Computed values

Al7As5Sb2 in R3m by DFT-LDA → average electron effective mass 0.11 m₀
Os$_{4}$Si$_{3}$Ge in R3, rhombohedral by r²SCAN → average electron effective mass 1.54 m₀
AlIn$_{3}$AsSb$_{3}$ in Pmm2, orthorhombic by r²SCAN (remark: doubtful: the gap is so narrow that the bands may be inverted) → average electron effective mass 0.03 m₀
LaPtBiO$_{6}$ in P312, trigonal by OFR2 → average electron effective mass 0.94 m₀
MoSnS$_{4}$ in I-4, tetragonal by r²SCAN (remark: doubtful: the gap is so narrow that the bands may be inverted) → average electron effective mass 0.32 m₀
K$_{3}$RbTl$_{4}$S$_{4}$ in P3m1, trigonal by GGA-PBEsol → average electron effective mass 0.29 m₀
Ga$_{2}$Al$_{3}$P$_{3}$As$_{2}$ in Imm2, orthorhombic by DFT-LDA (remark: doubtful) → average electron effective mass 0.36 m₀
CsAlTe$_{2}$ in C2/c, monoclinic by DFT-LDA → average electron effective mass 0.74 m₀
SrGaAlS$_{4}$ in P4/nbm, tetragonal by HSE → average electron effective mass 0.39 m₀
Li$_{2}$SiSeS$_{2}$ in Cc, monoclinic by r²SCAN (remark: doubtful) → average electron effective mass 0.92 m₀
LiInO$_{2}$ in I-42d, tetragonal by r2SCAN+D3(BJ) → average electron effective mass 0.34 m₀
half-Heusler ZrRuTe by SCAN+rVV10 → average electron effective mass 0.32 m₀
Fr$_{2}$Se$_{3}$ in Cmc2$_{1}$, orthorhombic by r2SCAN+D3(BJ)-ATM+SOC → average electron effective mass 0.51 m₀
Sr4CaTe5 in I4/mmm by GGA-PBEsol (remark: doubtful) → average electron effective mass 0.33 m₀
As$_{2}$OS$_{2}$ in P4/nmm, tetragonal by rVV10 (remark: doubtful: the gap is so narrow that the bands may be inverted) → average electron effective mass 0.26 m₀
Li$_{2}$BeSiSe$_{4}$ in I-4, tetragonal by r2SCAN+D3(BJ) → average electron effective mass 0.41 m₀
BaSr$_{3}$S$_{4}$ in P4/mmm, tetragonal by MGGAC → average electron effective mass 0.45 m₀
CaPS2Br in C2/m by rev-vdW-DF2 → average electron effective mass 0.39 m₀
Mg2SrBr6 in P-62m by r²SCAN → average electron effective mass 0.30 m₀
RbYTe$_{2}$ in R-3m, rhombohedral by GGA-PBEsol → average electron effective mass 0.45 m₀
In$_{5}$Ga$_{2}$N$_{7}$ in I-4m2, tetragonal by AK13 → average electron effective mass 0.08 m₀
monoclinic In4TeSeS2 in Cm, monoclinic by HSE06+D3(BJ) → average electron effective mass 0.15 m₀
CdHgZn$_{2}$Te$_{4}$ in P-42m, tetragonal by r²SCAN → average electron effective mass 0.07 m₀
HgAs$_{2}$ in Pna2$_{1}$, orthorhombic by GGA-PBEsol → average electron effective mass 0.09 m₀
AlWN3 in P21/m by r²SCAN → average electron effective mass 0.64 m₀
Ca3BeN2O in P4/mmm by SCAN → average electron effective mass 0.37 m₀
CaZn$_{5}$O$_{6}$ in C222, orthorhombic by r2SCAN+D3(BJ)-ATM → average electron effective mass 0.25 m₀
Cs$_{2}$PbF$_{6}$ in P-3m1, trigonal by r2SCAN+rVV10 → average electron effective mass 1.00 m₀
Li2ZnSiTe4 in I-42m by r²SCAN → average electron effective mass 0.26 m₀
MgCdZn$_{5}$Se$_{7}$ in R3m, rhombohedral by SCAN+rVV10 → average electron effective mass 0.12 m₀
K4ZnNiSe4 in C2/m by r²SCAN → average electron effective mass 0.80 m₀
MgZn$_{4}$Se$_{4}$Te in Imm2, orthorhombic by r²SCAN → average electron effective mass 0.14 m₀